Calculations on C on O's site next to Si on Hf's site in monoclinic HfO2 [P21/c] (charge -1, spin 1/2, on the O site with 4 Hf at a mean 2.20 Å, about C1 symmetry, nucleus: O with 3 Hf at 2.03 to 2.14 Å, 3.06 Å from the atom with the most spin) with HSE (remark: this charge is never the stable one) yield a ¹⁷O principal hyperfine coupling constant (smallest in magnitude) of -4.73 MHz, a principal component of A(¹⁷O) with the second-largest magnitude of -4.83 MHz, an oxygen-17 hyperfine interaction tensor eigenvalue farthest from zero of -15.9 MHz and a core correction A$_{1c}$ to the ¹⁷O Fermi-contact hyperfine coupling of 2.82 MHz.
With r2SCAN+rVV10, we obtain for the reaction O-SiMe(OMe)2* + H2O → O-SiMe(OH)(OMe)* + MeOH (co-reactant's ligand exchange; following O-H* + SiMe(OMe)3 → O-SiMe(OMe)2* + MeOH; the grafted Si is bonded to one O of the surface) on α-cristobalite SiO2(101) with 4.9 single silanols per nm² (1.63 nm² cell) a post-reaction bond distance R(Si-O) of the newly formed bond of 1.64 Å and a post-reaction bond distance R(H-O) of the newly formed bond of 0.98 Å.